gas-phase dissociation InMe(NHtBu)⁻ → In(NHtBu)⁻ + CH3 | ωB97M-V//ωB97X-D3(BJ) (remark: not checked against measurements) | dissociation energy at 0 K 2.35 eV
Ni on Pd(110) in pseudomorphic registry | RPBE (remark: the same calculation in r2SCAN+rVV10 missed its lab check on wetting; the slab's magnetism may be an artefact) | energy per atom to add monolayer 2 from the unstrained bulk metal 0.52 eV | energy per atom to bury the first monolayer under the substrate's top layer -0.01 eV
bare Rh(111) surface, Si atom (in C4H13NSi2; bonded to N and 3 C) of reacted SiMe3(NHSiMe3) (split into C4H13NSi2 (on Rh) and 2 × CH3 (on Rh)), coverage 1.01 × 10¹⁴ cm⁻² | r2SCAN on r2SCAN+rVV10 geometries (remark: other products may be lower; the hole is probably overscreened in this small cell) | Bader charge of Si (with the core hole, counting its charge) 2.11 e | adsorbate's gain of Bader electrons with the core hole (which overstates the charge transfer) 0.61
gas-phase ligand exchange Al(CH3)2Cl + AlCl3 → Al(CH3)Cl2 + Al(CH3)Cl2 | ωB97X-D3(BJ) | Al-C distance (reacting bond in the first reactant) 1.94 Å | Al-C Mayer bond order (reacting bond in the first reactant) 1.10 | Hirshfeld charge on the Al in the first reactant 0.58 e | Al-Cl distance (reacting bond in the second reactant) 2.07 Å | Al-Cl Mayer bond order (reacting bond in the second reactant) 1.27 | Hirshfeld charge on the Al in the second reactant 0.54 e
amorphous InGaZnO<sub>4</sub>, Zn atom (bonded to 4 O at 1.91 to 2.03 Å), quenched, defect-free, sample ID 6 | HSE06 on r2SCAN geometries (remark: such values missed their lab check; a learned potential made the glass) | quadrupole coupling C_Q of ⁶⁷Zn 21.0 MHz
amorphous In2O3, O atom (bonded to 3 In; 3.26 Å from the defect) at an O vacancy holding two H (charge 0; as two H on metals; the missing O was bonded to 4 In; nearest metals In at 2.0 Å, In at 2.2 Å, In at 2.3 Å, In at 2.6 Å and In at 3.7 Å) | HSE06 on r2SCAN geometries (remark: such values missed their lab check; a learned potential made the glass) | quadrupole coupling C_Q of ¹⁷O 4.92 MHz
As DB [one Al, one Ga, one In back-bonded] near the Al<sub>2</sub>O<sub>3</sub>/As-terminated In<sub>0.5</sub>Ga<sub>0.5</sub>As(001) interface, 1.0 Å into the In0.5Ga0.5As from interface 2, the lower As-terminated (001) face of In0.5Ga0.5As against Al2O3, total charge 0, reaction: As-H + H2O → As-OH + H2 | HSE06 (remark: one path at one site in one model; an end point may not be fully relaxed; more than one step, with one saddle converged; the path dips below its start; not checked against measurements) | forward barrier 1.19 eV
cubic copper (space group Fm-3m), Si_Cu + C_i defect complex, periodic simulation cell of 108 sites | PBEsol on rescaled r2SCAN geometries (remark: not checked against measurements; only an order of magnitude, with no vibrational entropy) | log10 of the equilibrium pairing constant (the pairs' concentration over the product of the lone atoms', all per host atom, in dilute solution at 100 °C) 1.9 | log10 of the equilibrium pairing constant (the pairs' concentration over the product of the lone atoms', all per host atom, in dilute solution at 400 °C) 1.7